formula & space group & case & method & remark & result \\
\hline
1T-palladium diselenide & - & [0001]–[1$\bar{1}$00] shear strain: +2.4% & OFR2 & - & density of states within about 0.2 eV of the Fermi level 0.397 states/eV per atom; mean Fermi velocity 5.303 10⁵ m/s; energy relative to the unstrained cell 0.741 meV/atom; shear stress 0.514 GPa \\
BaPd$_2$Ga intermetallic & R$\bar{3}$m & -1.5% isotropic strain within the (0001) plane & HSE06 & - & density of states within about 0.2 eV of the Fermi level 0.349 states/eV per atom; mean Fermi velocity 6.008 10⁵ m/s \\
ZrTi2V6 & C2/m & - & LDA & - & density of states within about 0.2 eV of the Fermi level 1.607 states/eV per atom \\
La$_2$Cu$_2$Au$_3$ intermetallic & C2/m & - & WC & - & density of states within about 0.2 eV of the Fermi level 0.602 states/eV per atom \\
Ru$_4$PtNi intermetallic & P3m1 & - & r2SCAN & - & density of states within about 0.2 eV of the Fermi level 0.946 states/eV per atom \\
vanadium selenide V$_5$Se$_2$ & I4/mmm & [100]–[001] shear strain: +4.5% & TASK & - & density of states within about 0.2 eV of the Fermi level 0.722 states/eV per atom \\
Ga$_2$B$_3$As$_3$Sb$_2$ & Imm2 & - & PBEsol & - & density of states within about 0.2 eV of the Fermi level 0.142 states/eV per atom \\
hafnium titanium tantalum nitride HfTi$_2$Ta$_2$N$_5$ & R$\bar{3}$m & in the HfTi$_2$Mo$_2$N$_5$ lattice & r2SCAN & doubtful & density of states within about 0.2 eV of the Fermi level 0.351 states/eV per atom \\
MnCrAl$_6$ intermetallic & P4/mmm & - & r2SCAN & - & density of states within about 0.2 eV of the Fermi level 0.377 states/eV per atom; spin polarisation near the Fermi level -12.32 %; largest spin moment on one atom 2.865 μB \\
cobalt aluminum germanide Co$_4$Al$_3$Ge & Pmmm & under uniaxial strain of -1% in the [001] direction & WC & - & density of states within about 0.2 eV of the Fermi level 0.567 states/eV per atom; spin polarisation near the Fermi level 41.59 %; largest spin moment on one atom 0.415 μB; energy relative to the unstrained cell 1.031 meV/atom; uniaxial stress, positive in tension -2.509 GPa \\
strontium calcium copper oxide SrCaCu$_2$O$_4$ & I4/mmm & - & TASK & - & density of states within about 0.2 eV of the Fermi level 0.180 states/eV per atom \\
Ca$_4$Ir$_2$Ni$_2$AlGa & C2 & - & PBEsol & - & density of states within about 0.2 eV of the Fermi level 0.544 states/eV per atom \\
Ti$_4$NiAg intermetallic & P4/mmm & -2% isotropic strain within the (110) plane & LDA & - & density of states within about 0.2 eV of the Fermi level 0.664 states/eV per atom \\
Sc$_5$RhAu$_4$ intermetallic & P4/mmm & - & optB86b-vdW & - & density of states within about 0.2 eV of the Fermi level 0.754 states/eV per atom \\
silver germanide Ag$_5$Ge & R32 & - & WC & - & density of states within about 0.2 eV of the Fermi level 0.278 states/eV per atom \\
Li$_2$InGa$_4$ intermetallic & C2/m & - & r2SCAN & - & density of states within about 0.2 eV of the Fermi level 0.347 states/eV per atom \\
MnFe$_3$PtCo intermetallic & Pmm2 & - & LDA & doubtful & density of states within about 0.2 eV of the Fermi level 1.395 states/eV per atom; spin polarisation near the Fermi level -1.54 %; largest spin moment on one atom 1.831 μB; magnetocrystalline anisotropy (positive for an easy axis) 0.115 meV/atom; magnetocrystalline anisotropy per volume (positive for an easy axis) 1.689 MJ/m³; orbital moment of the most magnetic element 0.047 μB \\
InGa2BSb4 & R3m & at 2 GPa & HISS & - & density of states within about 0.2 eV of the Fermi level 0.027 states/eV per atom \\
Sr$_2$AuIn intermetallic & Amm2 & - & PBEsol & - & density of states within about 0.2 eV of the Fermi level 0.790 states/eV per atom; mean Fermi velocity 3.942 10⁵ m/s; shear modulus (Hill average) 12.48 GPa; Young's modulus (Hill average) 33.25 GPa; Poisson's ratio (Hill average) 0.332; longitudinal speed of sound in a polycrystal 2.779 km/s \\
scandium selenide ScSe$_3$ & Cmcm & under uniaxial strain of -2.4% in the [010] direction & r2SCAN+D3(BJ) & - & density of states within about 0.2 eV of the Fermi level 0.171 states/eV per atom; energy relative to the unstrained cell 3.604 meV/atom; uniaxial stress, positive in tension -2.145 GPa \\
MgIn2P2 & P63/mmc & - & HSE06 & - & density of states within about 0.2 eV of the Fermi level 0.024 states/eV per atom \\
niobium boride Nb$_3$B$_4$ & Immm & +2% isotropic strain within the (100) plane & LAK & - & density of states within about 0.2 eV of the Fermi level 0.292 states/eV per atom \\
ZrNbSi2Bi2 & P4mm & +2.4% uniaxial strain along [001] & PBEsol & - & density of states within about 0.2 eV of the Fermi level 0.293 states/eV per atom; energy relative to the unstrained cell 4.747 meV/atom; uniaxial stress, positive in tension 3.185 GPa \\
Pd6NiBi & P4/mmm & - & r2SCAN & doubtful: the run may have ended in a false, metastable or unconverged electronic or spin state & density of states within about 0.2 eV of the Fermi level 1.010 states/eV per atom; spin polarisation near the Fermi level -49.98 %; largest spin moment on one atom 1.178 μB \\